r²SCAN gives the (10-14) surface plane of rhombohedral RbKCl2 (R-3m) a surface formation energy of 0.14 J m-2.
r2SCAN+rVV10 predicts that the (112) surface plane of tetragonal AgCu2AsTe4 (I-42m) has a surface formation energy of 0.43 J m-2.
r²SCAN predicts that the (210) surface plane of cubic Fe3NiSi (P213) has a surface formation energy of 2.35 J m-2.
r2SCAN+rVV10 predicts that the (02-21) surface plane of rhombohedral Ag4Sn3Se8 (R-3m) has a surface formation energy of 0.47 J m-2.
r²SCAN gives the (310) surface plane of monoclinic Cr3Ni7 (C2/m) a surface formation energy of 2.46 J m-2.
r2SCAN+rVV10 gives the (001) surface plane of orthorhombic TlCdCl3 (Pnma) a surface formation energy of 0.25 J m-2.
r²SCAN predicts that the (12-32) surface of Sm2Rh3Zn (R-3m) has a surface formation energy of 1.56 J m-2.
r2SCAN+rVV10 gives the (120) surface of RuB4 (Pmmn) a surface formation energy of 2.75 J m-2.
r²SCAN gives the (10-2) surface plane of double perovskite La2ZnPtO6 a surface formation energy of 1.40 J m-2.
r²SCAN gives the (10-12) surface plane of trigonal HgSb2O6 (P-31m) a surface formation energy of 0.96 J m-2.
r2SCAN+rVV10 gives the (1-11) surface plane of triclinic Ag2HgSnTe3S (P1) a surface formation energy of 0.40 J m-2.
r2SCAN+rVV10 predicts that the (130) surface plane of orthorhombic Ba2CdAs2 (Cmc21) has a surface formation energy of 0.68 J m-2.
r2SCAN+rVV10 gives the (103) surface plane of tetragonal Ag2HgSnSe4 (I-4) a surface formation energy of 0.44 J m-2.
r²SCAN gives the (001) surface plane of tetragonal TbRh2Si2 (I4/mmm) a surface formation energy of 1.68 J m-2.
r²SCAN predicts that the (201) surface plane of orthorhombic ErMnGe (Pnma) has a surface formation energy of 1.47 J m-2.
r²SCAN predicts that the (11-2) surface plane of brannerite-type MgV2O6 has a surface formation energy of 0.94 J m-2.